First-principles data

formula  space group  case  functional  remark  result  measured
(101̄0)-oriented Ir₃Y₂Zr surface  P6₃/mmc  9.8 Å thick layer  r²SCAN+SOC  doubtful: it includes the strain energy of another functional's geometry  surface energy γ 1.87 J/m²  -
quartz (silica)  P3₂21  Ge_O, substituted fraction x = 1/18  r2SCAN  -  calculated largest energy gap near the Fermi level 2.356 eV; calculated occupied-unoccupied gap 1.428 eV  undoped SiO2 (hexagonal, P3121): band gap = 8.9 eV (direct)
CuF₁₁NaZr₂  P1̄  Zrᵢ⁰, 30-atom simulation cell, with respect to the elemental phases  r²SCAN+rVV10  doubtful: it includes the strain energy of another functional's geometry  defect formation enthalpy ΔHf -3.19 eV  -
CdPb₂Se₂Te  P3̄m1  Te_Pb⁰, 24-atom simulation cell, with respect to the elemental phases  LDA  doubtful: it includes the strain energy of another functional's geometry  defect formation enthalpy ΔHf 1.32 eV  -
PdAuAg4  C2/m  -  r2SCAN  -  electronic density of states near the Fermi level (within about 0.2 eV) 0.251 states/eV per atom  -
CaNNiP  -  (100) film, ~7 Å thick, indexed on the ordered crystal's axes, outermost Ca replaced by Pb  HSE06  -  calculated band gap 0.00 eV  -
Co4GaAl3  Pmmm  neutral Co vacancy (next to 4 Al and 4 Ga), 32-atom cell  HSE06  -  electronic density of states near the Fermi level (within about 0.4 eV) 0.194 states/eV per atom  -
(101̄0)-oriented Al₃PdTa₂ surface  P6₃/mmc  4.5 Å thick layer  PBEsol  -  electronic density of states near the Fermi level (within about 0.2 eV) 1.022 states/eV per atom  -
Co2AlSi  -  (110) film, about 8 Å thick (on the ordered crystal's own axes), with Ga for the outermost Al  HSE06  -  electronic density of states near the Fermi level (within about 0.2 eV) 0.290 states/eV per atom; spin polarization around the Fermi energy 19.37 %; largest local spin magnetic moment μ_spin 1.239 μB  -
(110)-oriented Ag₂Au₃ surface  I4/mmm  6.1 Å thick layer  r2SCAN  -  surface energy γ 1.06 J/m²  -
La6Sn2Te3S  P-1  -  r²SCAN+rVV10  -  electronic density of states near the Fermi level (within about 0.4 eV) 0.408 states/eV per atom  -
breyite (calcium metasilicate)  P1̄  -  HISS  -  calculated largest energy gap near the Fermi level 7.638 eV; calculated occupied-unoccupied gap 7.638 eV  -
(100)-oriented Se₄SnY₅ surface  I4/m  9.2 Å thick layer  HSE06  doubtful: it includes the strain energy of another functional's geometry  surface energy γ 0.74 J/m²  -
cubic ceria  -  -  mTASK  -  calculated largest energy gap near the Fermi level 2.609 eV; calculated occupied-unoccupied gap 2.609 eV  band gap = 3.2 eV (bulk)
AlB2P2As  Cmc21  neutral As vacancy, 72-atom cell, from the pure elements  HSE06  doubtful: it includes the strain energy of another functional's geometry  defect formation enthalpy ΔHf 3.76 eV  -
(110)-oriented Au₃Cu₂ surface  I4/mmm  6.0 Å thick layer  MACE-MPA-0 (machine-learned potential)  -  surface energy γ 0.97 J/m²  Cu0.4Au0.6 (alloy): mean surface energy = 0.91 J/m² (1123 K)
CdHg2S3  Imm2  (100) surface, 8.3 Å film  WC  doubtful: it includes the strain energy of another functional's geometry  surface energy γ 0.35 J/m²  -
K2LiSb  Cmcm  neutral K vacancy, 32-atom cell  r2SCAN  doubtful: the moment doesn't fit the electron count, so bands are partly filled on this k-mesh  calculated largest energy gap near the Fermi level 1.233 eV; calculated occupied-unoccupied gap 0.000 eV  -
GaGeSb  R-3m  (11-20) surface, 8.4 Å film  HSE06  doubtful: it includes the strain energy of another functional's geometry  surface energy γ 0.71 J/m²  -
ZrVTe4  P2/m  sheet, 1 layer  LDA  -  largest local spin magnetic moment μ_spin 1.301 μB  -
(101̄0)-oriented Al₆CoGe₂ surface  P6̄2m  11.5 Å thick layer  HISS  -  electronic density of states near the Fermi level (within about 0.2 eV) 0.237 states/eV per atom  -
Hf8Ni4As3P  Cm  -  optB88-vdW  doubtful: it includes the strain energy of another functional's geometry  ΔE_mix vs. P21/m Hf₂NiP and P21/m Hf₂NiAs 2.158 meV atom⁻¹  -
Al₆Fe  Cmcm  Ge_Al (site 2 of 3), substituted fraction x = 1/24  optB88-vdW  doubtful: it includes the strain energy of another functional's geometry  ΔE_sub 0.71 eV  -
(100)-oriented FeIr₂Rh surface  I4̄m2  5.6 Å thick layer  optB88-vdW  -  magnetic moment per atom 0.85 μB/atom  -